First-principles data

Compound  Symmetry  System  Method  Remark  Electron affinity [eV]
B1 O3 Sb1  -  Ti_Sb defect in a sheet, 1 in 6  DFT-HSE06  doubtful  1.85
Ag1 Cl3 Na2(100)  Immm  7.9 Å film  DFT-r2SCAN  -  3.03
Au2 F8 Sn1  -  2D form  HSE12s  -  7.18
Ba1 Sn2 Te3(100)  C2/c  14.0 Å film  DFT (LDA)  -  4.61
Ag2 Cl3 Rb1  -  (010) thin film, about 8 Å thick (on the ordered crystal's own axes), with Cu for the outermost Ag  DFT-r2SCAN  -  3.13
PbTe2  Pnnm  (001) surface, 9.5 Å film  DFT-r2SCAN  -  3.77
SrThBr6  Pmma  sheet, 1 layer  HSE06+D3(BJ)  -  3.60
Au1 Bi1 Sr1(110)  F-43m  5.0 Å film  DFT (LDA)  -  2.44